Computed values

- methylated amorphous SiO₂ with 2.8 Si-CH₃/nm² and 1.4 OH/nm² (model of SiOCH), reaction C4H10O3P* + H2O → BuPO3H2 + OH* at a full inhibitor layer of butylphosphonic acid (bound by BuPO3H2 + OH* → PC4H10O3* + H2O; 0.7 per nm²), surface cell area 1.45 nm², p = 10 Pa: transition-state theory on ωB97M-V//r2SCAN+rVV10 (remark: r2SCAN+rVV10 missed its lab check on layers' densities and losses; one patch of a glass that a learned potential made; the adsorbed product is no minimum; the products lie above the transition state; the saddle covers only an earlier part of the step; the slab may have a lower form) log10 of the site-normalized net reaction rate in s⁻¹ at 150 °C, with competing channels neglected -2.4, log10 of the site-normalized net reaction rate in s⁻¹ at 250 °C, with competing channels neglected -1.8, log10 of the site-normalized net reaction rate in s⁻¹ at 350 °C, with competing channels neglected -1.4, log10 of the site-normalized net reaction rate in s⁻¹ at 450 °C, with competing channels neglected -1.1